Calculated properties

We ran r2SCAN on Ba2CaRuO6 [Fm-3m, No. 225] and found that its Curie temperature is 85 K, its mean-field estimate of the ordering temperature is 142 K, its Curie–Weiss temperature is 142 K and its total magnon bandwidth W_mag is 69 meV. When CrSbSe2 [R-3m, No. 166] is calculated with r2SCAN + SOC, the m_L(Cr) with spins along the c direction is 0.008 μB, the m_L(Se) with spins along the c direction is 0.005 μB and the μ_orb of Cr (spins ∥ a) is -0.005 μB. When the Nb_Al defect in monoclinic AlNbO4 is calculated with r2SCAN with HSE06 band edges (remark: further charges may be stable), the trap level E_t − E_v (+2/+1) is 3.80 eV, the trap depth E_c − E_t (+2/+1) is 1.32 eV, the trap level E_t − E_v (+1/0) is 4.33 eV, the trap depth E_c − E_t (+1/0) is 0.78 eV, the trap level E_t − E_v (0/-1) is 4.58 eV and the trap depth E_c − E_t (0/-1) is 0.54 eV. We ran r2SCAN on SrPdAu2 [R-3m, No. 166] and found that its EFG tensor eigenvalue V_zz for Au is -23.9 ×10²¹ V/m², its asymmetry parameter of the electric field gradient at Au is 0.74, its magnitude of e²qQ/h at the Au site is 317 MHz and its frequency of the uppermost Au NQR line is 172 MHz. We ran r2SCAN+rVV10 on Hg2As3Cl [C2/c, No. 15] and found that its EFG tensor eigenvalue V_zz for Hg is -58.2 ×10²¹ V/m², its asymmetry parameter of the electric field gradient at Hg is 0.11, its magnitude of e²qQ/h at the Hg site is 545 MHz and its frequency of the uppermost Hg NQR line is 273 MHz. When Ir-193 Moessbauer spectrometry of ScIrAl5 [P4/mmm, No. 123] is calculated with r2SCAN, the quadrupole splitting (QS) at the Ir site is 1.26 mm/s, the EFG tensor eigenvalue V_zz for Ir is 8.20 ×10²¹ V/m² and the asymmetry parameter of the electric field gradient at Ir is 0.00. When Au-197 Moessbauer spectrometry of PtAgAu [P3m1, No. 156] is calculated with r2SCAN, the quadrupole splitting (QS) at the Au site is 0.13 mm/s, the EFG tensor eigenvalue V_zz for Au is 1.26 ×10²¹ V/m² and the asymmetry parameter of the electric field gradient at Au is 0.00. When the 197Au Mössbauer spectrum of Tl2AgAuTe2 [P-6m2] is calculated with r2SCAN+rVV10, the quadrupole splitting (QS) at the Au site is 3.39 mm/s, the EFG tensor eigenvalue V_zz for Au is 31.9 ×10²¹ V/m² and the asymmetry parameter of the electric field gradient at Au is 0.00. We ran r2SCAN + SOC on hole-type charge carriers in HgIn4As4Se [R3m, No. 160] (remark: The undoped crystal's own electrons and holes change the coefficient by 10 μV/K or more up to 10¹⁹ per cm³ at 300 K, up to 10¹⁹ at 600 K and up to 10²⁰ at 900 K, and the second set's often at heavier doping and lower temperature too. Those values, of which some even have their sign reversed, hang on the gap, and on giving electrons and holes the same relaxation time. r2SCAN can close a real gap) and found that its thermopower at 300 K for a doping level of 1e+18 cm⁻³ is -2 μV/K. We ran r2SCAN+rVV10 on C2/c Cu6Sn5(001) on Fd-3m Ca2Ta2O7(110) and found that its interfacial dipole energy is 0.91 eV. We ran r2SCAN on Nb9Te8 [P1, No. 1] and found that its second-order elastic constant C25 is -4.8 GPa, its second-order elastic constant C26 is -6.3 GPa, its second-order elastic constant C34 is 1.1 GPa and its second-order elastic constant C36 is -1.3 GPa. We ran HSE06 on the Fe_Ca defect in cubic antiperovskite Ca3GeO and found that its trap level E_t − E_v (0/-1) is 0.29 eV and its trap depth E_c − E_t (0/-1) is 0.19 eV. When ScNb6Cl18 [R-3, No. 148] is calculated with r2SCAN+rVV10, the E_hull is 5 meV per atom, the E_coh is 4.50 eV/atom and the calculated density is 3.41 g cm⁻³. When CsPO2S [P-1, No. 2] (at 300 K) is calculated with r2SCAN+rVV10, the 100 × τ_4ph⁻¹/τ_total⁻¹ for heat-carrying modes is 13 and the coherences' conductivity κ_C as a percentage of total lattice thermal conductivity is 27. When AgAuTeS3 [P21/m, No. 11] is calculated with r2SCAN, the EFG tensor eigenvalue V_zz for Au is 26.5 ×10²¹ V/m², the asymmetry parameter of the electric field gradient at Au is 0.15, the magnitude of e²qQ/h at the Au site is 351 MHz and the frequency of the uppermost Au NQR line is 176 MHz. When CsCrPuO6 [Imma, No. 74] is calculated with HSE06, the calculated bandgap energy is 1.2 eV.